First-principles data

When BaY2O4 (space group Cmcm) is calculated with PBEsol, the ε_s is 19.9.
We ran HSEsol on BiN2F5 (space group Immm, no. 71) (under +1.2% shear between [010] and [100]) and found that its theoretical VBM–CBM gap is 4.37 eV.